Computed values

Compound, Space group, System, Method, Remark, Result
Ruddlesden-Popper Sr2TiO4 with 2 Al for Ti and 1 O vacancy in 4 formula units, -, "lowest arrangement found, stress-free, space group Cmmm", HSE06 on r2SCAN+rVV10 geometries, not checked against measurements, calculated Eg 2.93 eV
F at the Σ7 (21-30)[0001] STGB of Ru (hcp), -, "substituting for Ru, 3.28 solute atoms per nm²", LAK + Landauer transport, the same calculation in r2SCAN missed its lab check on pure metals' clean boundaries; the solute changed the boundary's structure, added area-specific resistance vs. the undoped boundary 0.049 fΩ m²; RA product 0.628 fΩ m²; electron reflection coefficient R (mean) 47.9 %; areal Landauer conductance 0.7629 ×10¹⁵ S/m²
extra Ru atom in porous OSG (SiCOH) with CH3:Si = 2:3, -, mean over cells' lowest sites, r2SCAN+rVV10 on r2SCAN geometries, not checked against measurements; the glass is a bond-switching model, double donor level (+2/+1) above Ev 0.92 eV; donor level (+1/0) above Ev 2.52 eV; acceptor level (0/−1) above Ev 4.86 eV
quartz (SiO₂), P3₂21, "B dopant on a Si site paired with a Mg dopant on a Si site, charge -1, C1 symmetry, local vibrational mode: the highest of 4", r2SCAN, "its lab check passed, but had no case like this", change in harmonic wavenumber when the defect's boron-11 atom is replaced by boron-10 38.4 cm-1; harmonic isotopic shift on replacing ¹⁶O with ¹⁸O at a site 1.36 Å from the defect's B -13.3 cm-1
TiAl₃, I4/mmm, "vacancy-mediated Ni diffusion, on Al's site, paired with a vacancy of Al", PBEsol on r2SCAN geometries, not checked against measurements; activation energies built on it missed their lab check, "migration barrier within the (001) plane 1.41 eV; upper bound on the 3D migration barrier 1.66 eV; highest transition-state energy among the impurity hops, referenced to the ground-state impurity–vacancy complex 1.41 eV"
amorphous In-Ga-Zn oxide (In:Ga:Zn = 5:1:6), -, "In atom (neighbours O at 2.03, 2.04, 2.14, 2.26 and 2.33 Å; nearest metal Zn at 2.93 Å; 2.46 Å from the defect) at an O vacancy holding one H (charge 0; as H on metal; the missing O was bonded to 3 In and 1 Zn; nearest metals Zn at 1.9 Å, In at 2.5 Å, Zn at 2.6 Å, In at 2.6 Å and In at 2.8 Å)", r2SCAN, not checked against measurements; a learned potential made the glass; the structure isn't a minimum in HSE06; it may ionize in a larger cell; this method's Ga and In couplings were 30 to 70% too small in two measured radicals; the isotropic part lacks core polarization; this form is never the stable one in HSE06, isotropic ¹¹⁵In HFCC 229 MHz; smallest-magnitude principal value of the ¹¹⁵In hyperfine tensor 225 MHz; ¹¹⁵In hyperfine interaction along the principal axis of second-strongest coupling 226 MHz; principal hyperfine parameter Aii of ¹¹⁵In (largest in magnitude) 236 MHz
aqueous cleavage of the Si-O bond of Si(OPO(OH)2)(OSiH3)2-OSiH3 (a cluster model of SiO2) by HF with H3O⁺, -, "3 further explicit waters, etchant at 1 mol/L, its parts already together, associative path", r2SCAN-D4/SMD//B3LYP-D4, this method missed its lab check, "free energy of activation ΔG_act (25 °C, max. rise from reactants or any prior minimum) 40.8 kJ mol⁻¹; decadic logarithm of the Eyring–Polanyi rate per bond in s⁻¹ at 25 °C with the pre-formed etchant complex at 1 mol dm⁻³ 5.6"
amorphous In-Ga-Zn oxide (In:Ga:Zn = 3:2:1), -, "O atom (bonded to 2 In and 1 Zn at 1.94 to 2.10 Å), defect-free, quenched sample 2", LAK on r2SCAN geometries, such values missed their lab check; a learned potential made the glass, electric quadrupole coupling constant C_Q of the O-17 nucleus 4.89 MHz
dissociation of CH₃NH* into CH₂NH* and H* on Si-terminated hexagonal MoSi₂(10-11), -, -, harmonic transition-state theory on rev-vdW-DF2, this method missed its lab check on barriers, log10 kf(200 °C) in s⁻¹ -0.4; log10 kf(300 °C) in s⁻¹ 1.9; log10 kf(400 °C) in s⁻¹ 3.5; base-10 logarithm of the per-site reverse rate constant in s⁻¹ at 300 °C and unit coverages 3.0
low-density a-InGaZnO₄ model with ρ = 4.75 g·cm⁻³, -, "O atom (neighbours Ga at 1.94 Å (which has 3 O), Zn at 2.10 Å (4 O), In at 2.22 Å (4 O), In at 2.35 Å (5 O); H at 1.90 Å; 1.9 Å from the defect) at an O vacancy holding two H (charge +1; as two H on metals; the missing O was bonded to 2 In and 1 Ga; nearest metals Ga at 1.7 Å, In at 2.0 Å, In at 2.4 Å, Ga at 3.3 Å and Zn at 3.9 Å)", r2SCAN, a learned potential made the glass; the structure isn't a minimum in HSE06; this form is never the stable one in HSE06, isotropic ¹⁷O hyperfine constant a_iso -88.0 MHz; principal ¹⁷O HFCC (smallest in magnitude) -54.0 MHz; intermediate-magnitude principal component of the oxygen-17 hyperfine interaction -55.0 MHz; principal ¹⁷O hyperfine coupling constant of largest magnitude -157 MHz
HfF₄ in the amorphous phase, -, "reaction Hf(TMEDA)* + 4 F* → Hf vacancy + HfF4(TMEDA)(g) (TMEDA = tetramethylethylenediamine) at a top Hf atom (originally bonded to 6 F), 1.39 nm² cell", ωB97M-V//r2SCAN+rVV10, not checked against measurements; one site of one small amorphous model, energy cost of releasing the etch product from the surface into the gas phase 3.31 eV
gas-phase dissociative electron attachment e⁻ + Mg(iPr)Cl → MgCl + iPr⁻, -, -, B2GP-PLYP-D3(BJ)//ωB97X-D3(BJ), not checked against measurements, minimum energy thermochemically required for the reaction at 0 K 2.46 eV